According to SevenNet-0 (machine-learned potential), NiCoSi4 (R-3m) (uniaxial strain ∥ [1-100]: +1%, transverse dimensions constant) has an E_strained − E_unstrained of 0.710 meV atom⁻¹ and a uniaxial stress (+ tensile, − compressive) of 1.727 GPa.
According to PET-OMAD-S+D3(BJ) (machine-learned potential), SnMg6S4Te3 (Immm) ((001)-plane biaxial strain: +0.5%) has an E_strained − E_unstrained of 0.369 meV atom⁻¹ and an avg. in-plane stress (+ = tension) of 0.598 GPa.
According to AM05, ZnCdS2 (R3m) ((0001)-plane biaxial strain: -1%) has an E_strained − E_unstrained of 1.703 meV atom⁻¹ and an avg. in-plane stress (+ = tension) of -1.173 GPa.
According to PET-OMAD-S+D3(BJ) (machine-learned potential), Al3Ga2Sc2N7 (Cm) ((001)-plane biaxial strain: -3.6%) has an E_strained − E_unstrained of 42.07 meV atom⁻¹ and an avg. in-plane stress (+ = tension) of -21.32 GPa.
According to GGA-PBEsol, In2VPO8 (Amm2) (+3.6% biaxial strain in the (001) plane) has an E_strained − E_unstrained of 18.72 meV atom⁻¹ and an avg. in-plane stress (+ = tension) of 6.419 GPa.
According to MACE-MPA-0 (machine-learned potential), Sn3SiGe4 (R3) (+2% biaxial strain in the (0001) plane, other dimensions held) has an E_strained − E_unstrained of 5.991 meV atom⁻¹ and an avg. in-plane stress (+ = tension) of 1.814 GPa.
According to EAM (force field), PtW (Pmma) ((100)-plane biaxial strain: -3%) has an E_strained − E_unstrained of 29.94 meV atom⁻¹ and an avg. in-plane stress (+ = tension) of -10.37 GPa.
According to GGA-PBEsol, SnSiGe2 (Pmm2) ((010)-plane biaxial strain: -2%) has an E_strained − E_unstrained of 8.710 meV atom⁻¹ and an avg. in-plane stress (+ = tension) of -2.747 GPa.
According to CHGNet 0.3.0 (machine-learned potential), GaCo4Ge3 (R3) ((11-20)-plane biaxial strain: +2%) has an E_strained − E_unstrained of 5.060 meV atom⁻¹ and an avg. in-plane stress (+ = tension) of 3.121 GPa.
According to CHGNet 0.3.0 (machine-learned potential), HgK2O2 (I4/mmm) ((110)-plane biaxial strain: -2%) has an E_strained − E_unstrained of 4.229 meV atom⁻¹ and an avg. in-plane stress (+ = tension) of -1.407 GPa.
According to r2SCAN+D3(BJ), W2SSeTe2 (P3m1) ((0001)-plane biaxial strain: +3%) has an E_strained − E_unstrained of 24.22 meV atom⁻¹ and an avg. in-plane stress (+ = tension) of 5.625 GPa.
At the GGA-PBE level, HfSnSi2O8 (P2) (+1% biaxial strain in the (010) plane) shows an E_strained − E_unstrained of 1.522 meV atom⁻¹ and an avg. in-plane stress (+ = tension) of 2.380 GPa.
According to DFT-LDA, PtSnS4 (C2/m) (+2% (100) biaxial strain, out-of-plane dimension fixed) has an E_strained − E_unstrained of 10.46 meV atom⁻¹ and an avg. in-plane stress (+ = tension) of 4.077 GPa.
According to r²SCAN, a 2D sheet of C (ε_biax = +0.5% in plane) has an E_strained − E_unstrained of 1.747 meV atom⁻¹ and an avg. in-plane σ2D (tension > 0) of 2.108 N/m.
According to GGA-PBE, Ca2WMoO8 (C2) (-1% biaxial strain in the (010) plane) has an E_strained − E_unstrained of 1.191 meV atom⁻¹ and an avg. in-plane stress (+ = tension) of -1.230 GPa.
According to PET-OMAD-S+D3(BJ) (machine-learned potential), Ge2SiN4 (Cc) (+2.4% (001) biaxial strain, out-of-plane dimension fixed) has an E_strained − E_unstrained of 19.06 meV atom⁻¹ and an avg. in-plane stress (+ = tension) of 11.42 GPa.
At the GFN1-xTB (tight binding) level, SnSi7 (P-43m) (+1% (001) biaxial strain, out-of-plane dimension fixed) shows an E_strained − E_unstrained of 2.608 meV atom⁻¹ and an avg. in-plane stress (+ = tension) of 1.769 GPa.
At the GGA-PBEsol level, Mg2GeSiO6 (Cc) (applied [100]–[010] shear of +4.5%) shows an E_strained − E_unstrained of 4.005 meV atom⁻¹ and a shearing stress of 2.454 GPa.
According to DFT-LDA, MoW3S8 (Pmm2) ((010)-plane biaxial strain: -1.2%) has an E_strained − E_unstrained of 4.808 meV atom⁻¹ and an avg. in-plane stress (+ = tension) of -3.887 GPa.
At the MACE-MPA-0+D3(BJ) (machine-learned potential) level, Zn5MgO6 (P3m1) ((10-10)-plane biaxial strain: +0.8%) shows an E_strained − E_unstrained of 0.867 meV atom⁻¹ and an avg. in-plane stress (+ = tension) of 1.433 GPa.
According to PET-OMat-S (machine-learned potential), cubic perovskite AlLaO3 (+2% (001) biaxial strain, out-of-plane dimension fixed) has an E_strained − E_unstrained of 11.64 meV atom⁻¹ and an avg. in-plane stress (+ = tension) of 8.023 GPa.
According to PET-MAD-S 1.6 (machine-learned potential), 8H-ZnS (P63mc) ((10-10)-plane biaxial strain: -0.5%) has an E_strained − E_unstrained of 0.375 meV atom⁻¹ and an avg. in-plane stress (+ = tension) of -0.642 GPa.
According to MACE-MPA-0 (machine-learned potential), B6N5P (Cm) ((010)-plane biaxial strain: +2%) has an E_strained − E_unstrained of 11.38 meV atom⁻¹ and an avg. in-plane stress (+ = tension) of 12.84 GPa.
At the rev-vdW-DF2 level, SnF2 (P41212) ((110)-plane biaxial strain: +2%) (remark: doubtful: it includes the strain energy of another functional's geometry) shows an E_strained − E_unstrained of 7.555 meV atom⁻¹.